DFT (PBE) run on orthorhombic Al2MgO4 (Imma, orthorhombic), substitutional zinc impurity at the aluminum site (Zn_Al) (6-fold site), 1 in 8 finished: net spin magnetization integrated over the cell = 1 μ_B, highest spin moment of any atom = 0.128 μ_B
DFT (PBE) run on rhombohedral Fe2RuScO6 (R3, rhombohedral), neutral iron monovacancy (V_Fe) (3-fold site), 40-atom cell (remark: doubtful) finished: net spin magnetization integrated over the cell = 2.179 μ_B, highest spin moment of any atom = 3.436 μ_B
r²SCAN+rVV10 run on tetragonal ordered PbZr0.5Ti0.5O3 (P4mm, tetragonal), substitutional bismuth impurity at the lead site (Bi_Pb) (site 2 of 2), 1 in 8 (remark: doubtful) finished: net spin magnetization integrated over the cell = 0.000 μ_B, highest spin moment of any atom = 0.000 μ_B
AM05 run on rhombohedral Cr2S3 (R-3, rhombohedral), neutral chromium self-interstitial (Cr_i), 30-atom cell (remark: doubtful: the moment doesn't fit the electron count, so bands are partly filled on this k-mesh) finished: net spin magnetization integrated over the cell = 5.57 μ_B, highest spin moment of any atom = 2.480 μ_B